Calculated properties

compound  system  method  remark  theoretical Eg (counting any defect levels) [eV]
Pca2₁ ZrO₂ with 6.25% Gd on cation sites, compensated by vacancies on 1.56% of O sites  (001) film at -1% biaxial strain, one quasi-random Zr30Gd2O63 cell  r2SCAN+rVV10  not checked against measurements; 4f levels left out  4.0
tetragonal P42/nmc HfO₂ with Al substituting 18.8% of the cation sites and charge-compensating vacancies on 4.69% of the O sites  stress-free, one quasi-random Hf26Al6O61 cell  HSE06 on r2SCAN+rVV10 geometries  not checked against measurements; the tetragonal cell is distorted, and is tetragonal only on average  5.7